When inverse spinel CdIn₂O₄ [Imma, #74] (-0.75% biaxial strain in the (001) plane) is calculated with MACE-MPA-0 (machine-learned potential), the energy relative to the unstrained structure is 0.675 meV per atom and the mean in-plane stress σ∥ (positive = tensile) is -1.012 GPa. When a sheet of HfPt3Se8 (+1.6% biaxial strain in its plane) is calculated with PET-OMat-S (machine-learned potential), the energy relative to the unstrained structure is 4.364 meV per atom and the mean normal membrane stress (tension positive) is 1.079 N/m. We ran PET-OMat-S (machine-learned potential) on La₃Sc₃Tl₂C₂ [P-4m2, #115] (-1.5% biaxial strain in the (001) plane) and found that its energy relative to the unstrained structure is 4.172 meV per atom and its mean in-plane stress σ∥ (positive = tensile) is -1.911 GPa. We ran PET-OMat-S (machine-learned potential) on HfTiZr2O8 [I-42m] (-1.5% uniaxial strain along [001]) and found that its energy relative to the unstrained structure is 2.040 meV per atom and its σ_uniaxial (tensile > 0) is -4.009 GPa. We ran PBE on AgCuHgI₄ [P222, #16] (+1.6% biaxial strain in the (100) plane) and found that its energy relative to the unstrained structure is 0.827 meV per atom and its mean in-plane stress σ∥ (positive = tensile) is 0.233 GPa. We ran SevenNet-0 (machine-learned potential) on ScAlN2 [Pna21] (-1.5% biaxial strain in the (100) plane) (remark: doubtful: it relaxed to a cell whose proportions differ from the given one's by over 8%) and found that its energy relative to the unstrained structure is 3.716 meV per atom and its mean in-plane stress σ∥ (positive = tensile) is -3.192 GPa. When InAl₃O₆ [R3, #146] (+1.5% biaxial strain in the (10-10) plane) is calculated with PET-MAD-S 1.6+D3(BJ) (machine-learned potential), the energy relative to the unstrained structure is 5.384 meV per atom and the mean in-plane stress σ∥ (positive = tensile) is 6.035 GPa. We ran PBEsol on a sheet of VNbS4 (+4% biaxial strain in its plane) (remark: doubtful) and found that its energy relative to the unstrained structure is 30.50 meV per atom and its mean normal membrane stress (tension positive) is 4.574 N/m. When bct Sn [I4/mmm, #139] (+2.4% biaxial strain in the (110) plane) is calculated with LAK (remark: doubtful), the energy relative to the unstrained structure is 2.657 meV per atom. When SnGeO₄ [Cmmm, #65] (+2% biaxial strain in the (001) plane, other dimensions held) is calculated with PBEsol, the energy relative to the unstrained structure is 10.15 meV per atom and the mean in-plane stress σ∥ (positive = tensile) is 7.611 GPa. When Au₄Ag [C2/m, #12] (+1.5% uniaxial strain along [010]) is calculated with EAM (force field), the energy relative to the unstrained structure is 0.965 meV per atom and the σ_uniaxial (tensile > 0) is 1.171 GPa. We ran LDA on a freestanding sheet of GeBi₂Te₄ (+1.6% biaxial strain in its plane) and found that its energy relative to the unstrained structure is 4.042 meV per atom and its mean normal membrane stress (tension positive) is 1.750 N/m.